compound	symmetry	functional	plasma energy ħω_p [eV]	v_F,rms [×10⁵ m/s]	resistivity–mean free path product (ρλ) [×10⁻¹⁶ Ω m²]	minimum plasma frequency [eV]	maximum plasma energy ħω_p [eV]	resistivity × MFP along the best axis [×10⁻¹⁶ Ω m²]
SrCaPd2Ga2	P-3m1	DFT-r2SCAN	5.33	6.35	12.3	3.26	6.11	9.69